First-principles data

crystal, case, method, remark, IR intensity loss per cell (equivalent single line of the same peak height) [km/mol]
amorphous SiO2 surface with 4.1 OH groups per nm², "loss peak (mostly the O-H stretch of OH bonded to Si; the higher in wavenumber of 2 such) in the infrared difference spectrum (after less before, reacting groups only, field normal to the surface, 20 cm-1 line width) of the step O-H* + Si(nPr)(OMe)3 → O-Si(OMe)3* + C3H8, 1.5 nm² cell", r2SCAN+rVV10, "not checked against measurements; one small patch, and a learned potential made the glass; the product may have lower forms", 60